When Dy3Mg8 (space group R-3m) is calculated with r²SCAN, the crystal density is 4.18 g/cm^3, the energy relative to the most stable decomposition products is 19 meV atom⁻¹ and the density of states at the Fermi level is 0.48 per eV per atom. When Zr2Ni3P3 (102) (space group Pnma) (no spin) is calculated with r²SCAN, the surface energy is 1.65 J/m².